Calculated properties

orthorhombic AuSn$_2$Sb$_2$ (Aea2) was studied in DFT-PBEsol (remark: doubtful), where its DOS within ~0.2 eV of E$_F$ equals 0.490 states/eV per atom. tetragonal ScYAl$_2$N$_4$ (P-42m) was studied in PET-OMAD-S+D3(BJ) (machine-learned potential), where its elastic tensor component C$_{44}$ equals 32.33 GPa, its Hill-averaged Poisson ratio equals 0.374, its longitudinal acoustic velocity (polycrystalline average) equals 7.501 km s⁻¹, its S-wave velocity of the polycrystalline material equals 3.367 km s⁻¹ and its Debye temperature from elastic wave velocities equals 483.6 K. Within rigid-ion Morse (force field), Si2GeO6 (C2) (+1.2% biaxial strain in the (001) plane) is found to have an energy relative to the unstrained structure of 0.882 meV per atom and a mean in-plane stress (negative in compression) of 0.859 GPa. monoclinic YLaSi$_2$O$_7$ (C2) was studied in DFT-r2SCAN, where its atomic volume equals 13.7 Å³ per atom.